formula	symmetry	case	theory	remark	¹³⁹La isotropic hyperfine coupling constant [MHz]	b(¹³⁹La) (A∥ = a$_{iso}$ + 2b) [MHz]
A-type La$_2$O$_3$	-	$\mathrm{H_{i}}$-$\mathrm{V_{O}}$ associate, charge -2, spin 3/2, on the O site with 4 La at a mean 2.39 Å, about C3v symmetry, nucleus: La with 6 O at 2.41 to 2.78 Å, with the most spin	HSE06 hybrid DFT	hardly checked against measurements for such a metal; the ground state is unsure; the orbital term is left out, and may be large; the isotropic part lacks core polarization	170	4.33
monoclinic HfO$_2$	-	$\mathrm{La_{Hf}}$, charge +2, spin 3/2, about C1 symmetry, nucleus: La with 7 O at 2.34 to 2.42 Å, part of the defect, 4.31 Å from the atom with the most spin	r²SCAN on HSE06 geometries	a lower, rearranged state exists; the isotropic part lacks core polarization	79.7	-10.7
ZrHfO$_4$	Pc	$\mathrm{La_{Hf}}$, polar orthorhombic phase, Hf and Zr in alternate (001) planes, charge +2, spin 3/2, about C1 symmetry, nucleus: La with 8 O at 2.29 to 2.95 Å, part of the defect, 4.66 Å from the atom with the most spin	r²SCAN on HSE06 geometries	a lower, rearranged state exists; the defect's images may have set the spin's place; the isotropic part lacks core polarization	52.6	13.9